First-principles data

GaNbF8 (Amm2), keeping the InNbF8 lattice by GW (G0W0 from PBEsol) -> theoretical lowest direct bandgap 7.623 eV, median energy of optical transitions 14.78 eV
Fe7Pt2Co5 (P4/mmm) by PET-OMat-S (machine-learned potential) -> formation energy from the elements -0.08 eV atom⁻¹
MnCu2Zn (P4/mmm) by DFT (PBEsol) -> DOS near EF (about ±0.4 eV) 0.618 states/eV per atom, max. atomic spin moment ms 3.182 μB
Nb3AlN (Cmcm), keeping the Nb3GaN lattice by DFT (PBEsol) -> Debye characteristic temperature from elastic data 513.6 K
Ca2BiI (P3m1) by DFT (LDA) (remark: doubtful) -> direction-averaged hole mass mh (harmonic mean) 0.689 mₑ
C18H10Cl2N2O4 (P2_1/c), at 6 GPa by r2SCAN+D3(BJ) -> largest C–ligand distance in the first coordination shell 1.517 Å, volume change -16.53 %
MgHf2N (R3m) by hybrid DFT (HSE06) -> DOS near EF (about ±0.2 eV) 0.377 states/eV per atom, average Fermi velocity 5.303 10⁵ m/s
AmCl3 (P6_3/m) by LDA+U -> max. atomic spin moment ms 5.763 μB
La2PdZnO6 (R-3) by MACE-MPA-0 (machine-learned potential) -> average volume per atom 12.8 Å^3/atom
Ti10Zn8GaGe (I4/mmm) by DFT (r2SCAN) -> DOS near EF (about ±0.4 eV) 0.897 states/eV per atom
ZrTaW2C4 (C2/m), at 4.5 GPa by DFT (r2SCAN) -> DOS near EF (about ±0.2 eV) 0.213 states/eV per atom
ZnSbAs (P3m1), -4.5% biaxial strain in the (0001) plane by DFT (r2SCAN) -> lattice strain perpendicular to the (0001) planes 4.341 %